Q: What does r²SCAN on r²SCAN+rVV10 geometries give for reacted ClF3 (split into ClF (on O) and 2 × F (on Hf)) on bare monoclinic HfO2(001) (coverage 0.95 per nm²) (remark: the surface is metastable, as it has a lower form; other products may be lower)?
A: The adsorption-induced vacuum level shift ΔE_vac (relative to the surface without adsorbate) is 0.48 eV.

Q: What does r²SCAN on r²SCAN+rVV10 geometries give for intact adsorbed SiH2 on α-quartz SiO₂(0001) with a geminal silanol density of 9.7 nm⁻² (θ = 0.70 nm⁻²)?
A: The adsorption-induced vacuum level shift ΔE_vac (relative to the surface without adsorbate) is 0.27 eV.